First-principles data

| Compound | Case | Theory | Remark | ΔE_ads before reaction (negative if bound) [eV] |
|---|---|---|---|---|
| bare TiN film surface, (100) orientation | reaction Hf(NEtMe)4 → Hf(NEtMe)3* + NEtMe* (dissociative adsorption), in-plane supercell area 1.16 nm² | rev-vdW-DF2//r2SCAN+rVV10 | not checked against measurements; its electronic state is in doubt | -2.30 |